Calculated properties

amorphous SiBCN with 8 at.% H (Si28B24N54C8H10 model), one Xe atom, at one cell's bottleneck, in a ring of 5 Si, 4 B, 1 C and 8 N atoms, centred 1.65 Å from the nearest atom of the undisturbed glass, closest contact Xe to H 2.00 Å, at the transition state
functional: r2SCAN+rVV10
remark: the glass is a bond-switching model
Bader atomic charge Q(Xe): 0.07 e
maximum host-atom displacement: 0.38 Å
strain energy stored in the glass: 0.63 eV